Crystal & System & Method & Remark & Free energy of reaction (each gas at 1 bar, with the by-product removed to the gas, 25 °C) [eV] & Free energy of reaction (each gas at 1 bar, with the by-product removed to the gas, 400 °C) [eV] & Free energy of reaction (each gas at 1 bar, with the by-product removed to the gas, 900 °C) [eV] \\
\hline
OSG network (SiCOH) of composition Si$_{30}$C$_{10}$O$_{55}$H$_{30}$ with a third as many CH3 groups as silicon atoms & reaction Si-CH3 + HBr → Si-Br + CH4 of one molecule with one Si-CH3 bond, for one representative 1.83 Å Si–C bond, attacked Si coordinated by 3 O and 1 C, leaving C by 3 H and 1 Si, at 110°, 111° and 111° to the breaking bond & r²SCAN+rVV10 & this method missed its lab check on reaction energies; the glass is a bond-switching model & -0.83 & -0.79 & -0.71 \\